DFT results

[r2SCAN] Ga6 Hf1 Mn6 (Amm2, orthorhombic): density = 7.83 g/cm³, cohesive energy = 3.51 eV/atom, states at Fermi level = 0.525 per eV per atom
[r2SCAN] Na1 O6 Os1 Rb2 (Imm2, orthorhombic): density = 5.18 g/cm³, energy above competing phases = 44 meV/atom, cohesive energy = 4.19 eV/atom
[PBE] rock-salt NaH: density = 1.41 g/cm³, energy above competing phases = -196 meV/atom, cohesive energy = 1.87 eV/atom; vs lab value: density 1.38 g/cm³ (rock salt, direct determination), cohesive energy 1.98 eV per atom
[r2SCAN] NaPS3 (Cc): density = 2.05 g/cm³, cohesive energy = 3.35 eV/atom
[PBE] spinel Ni3O4: density = 5.87 g/cm³, energy above competing phases = -15 meV/atom, cohesive energy = 4.63 eV/atom, states at Fermi level = 0.55 per eV per atom
[r²SCAN+U+rVV10] Co1 I6 P2 (C2/c, monoclinic): density = 4.22 g/cm³, energy above competing phases = 70 meV/atom
[r2SCAN] As1 Pd1 Zn1 (P-62m, hexagonal): density = 8.42 g/cm³, cohesive energy = 2.89 eV/atom, states at Fermi level = 0.45 per eV per atom
[r2SCAN] Ir3 Mn1 Si2 (P2_1/m, monoclinic): density = 13.84 g/cm³, energy above competing phases = 47 meV/atom, cohesive energy = 6.27 eV/atom, states at Fermi level = 0.41 per eV per atom